Computed values

Q: What does a learned potential, in random cells that it relaxed and DFT didn't give for CoGa₂Ni (space group Fm3̄m, No. 225) (pair: Co Ni)?
A: The E_ord (MLIP energies, cells relaxed with the MLIP and not DFT) is -11 meV atom⁻¹.

Task: estimate the a learned potential, in random cells that it relaxed and DFT didn't result for Cd₂P₄SiSn (space group I4̄, No. 82) (pair: Si Sn).
Answer: E_ord (MLIP energies, cells relaxed with the MLIP and not DFT) 8 meV atom⁻¹